DFT results

| Crystal | Space group | Functional | E_onset (direct absorption, α = 1/μm) [eV] | Calculated E_onset − E_g [eV] | E_onset (direct absorption, α = 10/μm) [eV] | Absorption coefficient at 589 nm from direct transitions [per μm] | Ideal solar cell efficiency for a 0.5 μm thick absorber with direct absorption only [%] |
|---|---|---|---|---|---|---|---|
| RbCa(CO3)F | P-62m | r2SCAN shifted to the HSE06 gap | 7.92 | 1.72 | 8.54 | 0.00 | 0.0 |
| C7H2AgI3O2 | P21/c | r2SCAN+rVV10 shifted to the HSE06 gap | 3.63 | 0.22 | 3.92 | 0.00 | 0.7 |
| Ba2PtF6 | Cmce | r2SCAN shifted to the HSE06 gap | 4.80 | 0.14 | 6.75 | 0.00 | 0.0 |
| CaHfF6 | Cmme | r2SCAN shifted to the HSE06 gap | 9.69 | 0.15 | 9.86 | 0.00 | 0.0 |